Calculations on InGaSSe (No. 31) ((001)-plane biaxial strain: +2%) with DFT (PBEsol) (remark: doubtful: it relaxed to a cell whose proportions differ from the given one's by over 8%) yield an electron effective mass of 0.24 electron masses.
Calculations on InAl4N4As (No. 82) with r2SCAN meta-GGA yield an electron effective mass of 0.23 electron masses.
With revTPSS, we obtain for mixed-valence perovskite CsAuBr3 ((001)-plane biaxial strain: -1.6%) an electron effective mass of 0.14 electron masses.
Calculations on ScBiO4 (Cmmm) with DFT-LDA yield an electron effective mass of 0.22 electron masses.
Calculations on C6H6O4 (No. 4) with r2SCAN+D3(BJ) yield an electron effective mass of 2.43 electron masses.
With r2SCAN+D3(BJ), we obtain for C14H24Pb2 (No. 12) an electron effective mass of 2.12 electron masses.
Calculations on Tl4CdHgSi2Se8 (P-42m) (on the lattice of Tl4CdHgSi2Te8) with MVS yield an electron effective mass of 0.45 electron masses.
Calculations on InGa2Al3As6 (No. 156) (uniaxial strain ε = +1.6% along [11-20]) with AK13 yield an electron effective mass of 0.21 electron masses.
With HSE06 hybrid DFT, we obtain for wurtzite CdSe (P63mc) (-1.2% uniaxial strain along [1-100]) an electron effective mass of 0.11 electron masses. In experiments on unstrained CdSe (P63mc), the electron mass is 0.13 m_e (mean value).
Calculations on Be3HgS4 (No. 215) with DFT-LDA yield an electron effective mass of 0.21 electron masses.
Calculations on Nb9AsO25 (No. 85) (uniaxial strain ε = +3% along [110]) with HSE06 hybrid DFT (remark: doubtful) yield an electron effective mass of 1.14 electron masses.
With r2SCAN meta-GGA, we obtain for ordered In0.75Ga0.25P (No. 38) ((001)-plane biaxial strain: +0.75%) an electron effective mass of 0.09 electron masses.
With BEEF-vdW, we obtain for Sb4TeSe3Cl4 (No. 156) an electron effective mass of 0.29 electron masses.
Calculations on LiHgPS4 (I-4) with HSE06 hybrid DFT yield an electron effective mass of 0.47 electron masses.
With HSE06 hybrid DFT, we obtain for K4WO5 (No. 79) an electron effective mass of 0.71 electron masses.
Calculations on O3-lithium chromium oxide (uniaxial strain ε = +1.6% along [0001]) with PBEsol+U (remark: not the ground state) yield an electron effective mass of 1.38 electron masses.
Calculations on C12H4I4Te2S4 (No. 2) with r2SCAN+D3(BJ) yield an electron effective mass of 0.65 electron masses.
With DFT-LDA, we obtain for VS2H (No. 160) an electron effective mass of 0.82 electron masses.
With HSE06+D3, we obtain for GaSCl (No. 38) an electron effective mass of 0.33 electron masses.
Calculations on aluminum selenide (No. 33) (P = 1.5 GPa) with DFT (PBEsol) (remark: doubtful) yield an electron effective mass of 0.40 electron masses.
Calculations on MgCd2Te3 (Cc) (+0.5% uniaxial strain along [010]) with EV93 yield an electron effective mass of 0.15 electron masses.
With SCAN, we obtain for CsZn2I5 (No. 5) an electron effective mass of 0.41 electron masses.
Calculations on boron nitride (No. 187) (uniaxial strain ε = +2% along [1-100]) with GFN1-xTB (tight binding) (remark: doubtful) yield an electron effective mass of 1.44 electron masses.
Calculations on BaAsO3 (No. 225) with v2-sregTM yield an electron effective mass of 0.26 electron masses.
With r2SCAN+D3(BJ), we obtain for C9H6AuClN3PS3 (No. 2) (remark: doubtful) an electron effective mass of 5.02 electron masses.
Calculations on CuAl2PSe2 (No. 119) with DFT (PBEsol) (remark: doubtful) yield an electron effective mass of 0.23 electron masses.
With r2SCAN meta-GGA, we obtain for K2NiF4-type calcium orthogermanate ((001)-plane biaxial strain: -1.5%) an electron effective mass of 0.44 electron masses.
Calculations on H5NCl2 (No. 44) with HLE17 yield an electron effective mass of 0.55 electron masses.
Calculations on 2H-YCuO2 (No. 194) (-4.5% biaxial (0001) strain at constant perpendicular cell length) with DFT-LDA yield an electron effective mass of 0.80 electron masses.
Calculations on zinc metastannate (No. 140) with DFT (PBEsol) yield an electron effective mass of 0.13 electron masses.
Calculations on C7Cl5N (No. 7) with DFT-LDA (remark: doubtful) yield an electron effective mass of 3.02 electron masses.
Calculations on CdHgZn3Se5 (No. 44) ((001)-plane biaxial strain: +1%) with PBEsol+D3 yield an electron effective mass of 0.06 electron masses.